PtSn3S7Se [Cm], In_Sn (next to 6 S), 1 out of 6 by DFT-PBEsol (remark: doubtful) -> total spin moment per cell 0.180 μB, largest single-site spin moment (m_max) 0.039 μB
NiTa2O6 [P42/mnm], Mo substituting for Ni, 1 in 4 by DFT-PBEsol -> total spin moment per cell 7.997 μB, largest single-site spin moment (m_max) 1.651 μB
indium sulphide, As_S (site 3 of 3) in a sheet, 1 out of 12 by vdW-DF2 -> total spin moment per cell 1 μB, largest single-site spin moment (m_max) 0.361 μB
zinc silicon nitride [I-42d], Li_Zn, 1 out of 8 by DFT-r2SCAN -> total spin moment per cell 1 μB, largest single-site spin moment (m_max) 0.141 μB
bismuth tetratitanate [P-1], P_O (site 5 of 6), 1 out of 22 by mBEEF -> total spin moment per cell 0.999 μB, largest single-site spin moment (m_max) 0.324 μB
Ba2Cu2SSe2 [C2/m], Ni substituting for Cu, 1 in 8 by DFT (LDA) -> total spin moment per cell 1 μB, largest single-site spin moment (m_max) 0.701 μB
CdKCO3F [P-6c2], neutral Vac_Cd, 42-site supercell by r2SCAN+rVV10 (remark: doubtful: the moment doesn't fit the electron count, so bands are partly filled on this k-mesh) -> total spin moment per cell 1.368 μB, largest single-site spin moment (m_max) 0.142 μB
rutile magnesium fluoride, O_F, doped with 12.5% oxygen by MGGAC -> total spin moment per cell 0.999 μB, largest single-site spin moment (m_max) 0.757 μB
CdTlSbCl6 [P312], neutral H_i, 27-site supercell by DFT-PBEsol -> total spin moment per cell 1 μB, largest single-site spin moment (m_max) 0.345 μB
SnAg2BaS3Se [P1], Mn_Ag (site 2 of 2), 1 out of 8 by DFT-PBEsol -> total spin moment per cell 4.074 μB, largest single-site spin moment (m_max) 3.686 μB
scandium sesquisulfide [R-3], Zr_Sc (site 1 of 3), 1 out of 12 by DFT (LDA) (remark: doubtful) -> total spin moment per cell 0.006 μB, largest single-site spin moment (m_max) 0.001 μB
Ca4AsS2Cl [I4/mmm], Si_As, 1 out of 4 by optB88-vdW -> total spin moment per cell 1 μB, largest single-site spin moment (m_max) 0.206 μB
ZrGeO4 [I41/a], Zn substituting for Ge, 1 in 4 by DFT-r2SCAN -> total spin moment per cell 2 μB, largest single-site spin moment (m_max) 0.308 μB
PbCdSe2 [R3m], Sb substituting for Se (3-fold site), 1 in 14 by r2SCAN+rVV10 -> total spin moment per cell 1 μB, largest single-site spin moment (m_max) 0.319 μB
Al5InSb6 [Pm], Ti_Al (site 3 of 5), 1 out of 10 by DFT-PBEsol -> total spin moment per cell 1 μB, largest single-site spin moment (m_max) 0.829 μB
CoIr9Ru2 [P4/mmm], Ga_Co, 1 out of 4 by vdW-DF2 (remark: doubtful) -> total spin moment per cell 0.762 μB, largest single-site spin moment (m_max) 0.762 μB